First-principles data

Task: estimate the r2SCAN+rVV10 result for the reaction F* + H* → HF(g) (recombinative desorption) at two bonded surface atoms (Ge-F and Ge-H) on H/Ge(110) surface, H-covered everywhere but the reaction site (1.36 nm² cell).
Answer: F-H distance at the transition state (a bond that the reaction forms) 1.24 Å, Ge-H distance at the transition state (a bond that the reaction breaks) 1.81 Å, Ge-F distance at the transition state (a bond that the reaction breaks) 2.02 Å and lower bound on the transition state's imaginary frequency 1132 cm-1